Computed values

Task: estimate the PBEsol result for the (110) surface plane of Ru2Ni2Cu intermetallic in I4/mmm, tetragonal (5.5 Å slab).
Answer: density of states N(E) averaged over approximately E_F ± 0.2 eV 1.135 states/eV per atom

Q: What does optB86b-vdW give for the (0001) surface plane of Ni3Sn4 intermetallic in R-3m, rhombohedral (8.7 Å slab)?
A: The density of states N(E) averaged over approximately E_F ± 0.2 eV is 0.613 states/eV per atom.

Q: What does HSE06 give for the (001) surface plane of ZrIr intermetallic in Cmcm, orthorhombic (4.3 Å slab)?
A: The density of states N(E) averaged over approximately E_F ± 0.2 eV is 0.431 states/eV per atom.

Task: estimate the LDA result for the (010) surface plane of Ti5NbIr6 intermetallic in Immm, orthorhombic (10.5 Å slab).
Answer: density of states N(E) averaged over approximately E_F ± 0.2 eV 0.616 states/eV per atom

Q: What does HSE06 give for the (100) surface plane of magnesium iridium silicide Mg2Ir2Si in P4/mbm, tetragonal (12.2 Å slab)?
A: The density of states N(E) averaged over approximately E_F ± 0.2 eV is 0.306 states/eV per atom.

Task: estimate the PBEsol result for Mn3Ir in Pm-3m.
Answer: density of states N(E) averaged over approximately E_F ± 0.2 eV 1.412 states/eV per atom, spin polarisation near the Fermi level 7.49 % and largest local magnetic moment (spin contribution) 0.278 μB
When Mn3Ir (L12 (AuCu3 type), Pm-3m) is measured, the ordered moment is 2.6 μB (for Mn).

Task: estimate the r²SCAN result for a film, in (110) orientation, of TiAu2Al intermetallic (thickness ≈ 9 Å).
Answer: density of states N(E) averaged over approximately E_F ± 0.2 eV 0.515 states/eV per atom, spin polarisation near the Fermi level 37.26 % and largest local magnetic moment (spin contribution) 1.178 μB

Task: estimate the HSE06 result for the (100) surface plane of lithium ruthenium tin oxide Li2RuSnO6 in Pnn2, orthorhombic (7.4 Å slab).
Answer: density of states N(E) averaged over approximately E_F ± 0.2 eV 0.075 states/eV per atom, spin polarisation near the Fermi level -100 % and largest local magnetic moment (spin contribution) 1.860 μB

Task: estimate the PBEsol result for the (100) surface of YCoRuGe2 in I-4m2 (10.1 Å film).
Answer: density of states N(E) averaged over approximately E_F ± 0.2 eV 0.766 states/eV per atom

Task: estimate the TM result for the (100) surface of YAu2Al2 in I4/mmm (6.1 Å film).
Answer: density of states N(E) averaged over approximately E_F ± 0.2 eV 0.691 states/eV per atom

Task: estimate the PBEsol result for the (100) surface plane of NiCu5 intermetallic in C2/m, monoclinic (11.3 Å slab).
Answer: density of states N(E) averaged over approximately E_F ± 0.2 eV 0.458 states/eV per atom

Task: estimate the rev-vdW-DF2 result for a film, in (100) orientation, of platinum silicide (PtSi) (≈8 Å thick, Si → Al substitution at the outermost Si sites).
Answer: density of states N(E) averaged over approximately E_F ± 0.2 eV 0.485 states/eV per atom